First-principles data

RuSi [No. 221], Fᵢ center, P_F₂ = 1 bar, solid solution only, compounds not considered | r²SCAN+rVV10 on rescaled r²SCAN geometries (remark: not checked against measurements) | log10 of the solubility in F atoms per host atom (100 °C): -36.0 | log10 of the solubility in F atoms per host atom (400 °C): -21.7 | log10 of the solubility in F atoms per host atom (800 °C): -15.1
1T-HfS2 [P-3m1], Ta on Hf's site, in the growth that favours it most, with chemical potentials relative to the elements of -2.12 eV for Ta and -3.91 eV for Hf | r²SCAN+rVV10 with HSE06 band edges (remark: not checked against measurements) | formation energy with Fermi level at valence band top (charge +1): -0.80 eV | formation energy with Fermi level at valence band top (charge -1): 2.32 eV | formation energy with Fermi level in mid gap: 0.13 eV
gas-phase dissociative ionization e⁻ + BH(NHMe)2 → B(NHMe)2 + H⁺ + 2 e⁻ | ωB97M-V//ωB97X-D3(BJ) (remark: not checked against measurements) | thermochemical threshold energy at 0 K: 18.10 eV
Si-substituted rutile TiO₂ (1 Si_Ti per 8-f.u. cell), strained (101) film, lattice-matched in plane to IrO₂, P1̄ structure | LDA (remark: not checked against measurements) | strain energy relative to the stress-free cell: 4.4 meV per formula unit | mean in-plane stress (positive if tensile): 0.6 GPa | strain imposed on the film's plane through the basal lattice constant (positive if tensile): -1.48 % | strain imposed on the film's plane through lattice constant c (positive if tensile): 8.46 %